First-principles data

Calculations on a pair made of Be replacing Ga and interstitial H in β-gallia (No. 12) (charge +1, spin 1/2, on the Ga site with 4 O at a mean 1.84 Å, about C1 symmetry, nucleus: Ga with 4 O at 1.82 to 1.87 Å, 3.36 Å from the atom with the most spin) with HSE06 (remark: the isotropic part lacks core polarization) yield a principal value of A(⁶⁹Ga) closest to zero of -25.3 MHz, a ⁶⁹Ga A-tensor eigenvalue of intermediate magnitude of -26.2 MHz and a gallium-69 hyperfine parameter along the principal axis of strongest coupling of -27.0 MHz.
With HSE06, we obtain for In on Hf's site next to interstitial H in monoclinic HfO2 (P21/c) (in its lowest form at each charge) (remark: not checked against measurements) a relaxation volume of the defect with charge +1, electron chemical potential at the VBM of 4.8 Å³ and a V_rel (q = +1, EF = CBM) of 4.9 Å³.
Calculations on a near-interface oxygen interstitial in a-Al2O3/bixbyite-In2O3(001) (2.7 Å into the amorphous Al2O3 from interface 2, bonded to 1 Al + 1 In + 1 O at charge +2, bonded to 3 Al at charge -2) with HSE06 (remark: one site in one model; the defect moves or rebonds away from this site; not converged with the cell's size; its depth differs with its charge; this method missed its lab check) yield a U_eff = E(q+1) + E(q−1) − 2E(q) at q = -1 of -0.22 eV.
With rev-vdW-DF2, we obtain for Ti(CH3)Cl3 adsorbed on the H-precovered Si-terminated C54-TiSi2(111) surface (17.6 H/nm²) (slab area 1.36 × 10⁻¹⁴ cm² per cell) (remark: the surface itself rearranges; the layer rearranges into a higher form than its reference, and a lower one may exist; it may split as it lands; the layer has a lower arrangement that the search missed; the search may have missed a lower arrangement of the layer; may include a further rebuilding of the surface) a net Bader charge of the adsorbate of -0.89 e, a change in work function due to adsorption of 0.12 eV and a highest harmonic vibrational frequency of the adsorbate of 3033 cm-1.